Computed values

With SevenNet-l3i5 (machine-learned potential), we obtain for ordered Rb₂K₀.₅Na₀.₅AuO [P4/mmm] (m/n superlattice, m = 1, n = 1) a C44 of 9.21 GPa, a VRH Poisson's ratio of 0.245, a v_L (polycrystal) of 2.595 km s⁻¹, a speed of sound (shear waves, polycrystal) of 1.508 km s⁻¹ and an elastic-constant Debye temperature T_D of 157.6 K.

With PET-OMat-S (machine-learned potential), we obtain for NiCoGe₄ [P4/mmm] a C44 of 32.20 GPa and a frequency of the highest optical mode at Γ in the computed cell of 245.0 cm⁻¹.